First-principles data

magnesium silicon nitride (MgSiN2) [Pmc21], (010) face; r²SCAN; surface energy σ: 1.60 J m⁻²
Sc2Zr3Te6(11-20) surface [P-31m]; r2SCAN+rVV10; surface energy σ: 0.79 J m⁻²